Calculated properties

At the PBEsol level, Ba9SnO10 (P21) shows a V/N of 20.5 Å3/atom.
At the r2SCAN level, Ti5B6 (Cmmm) shows a V/N of 10.0 Å3/atom.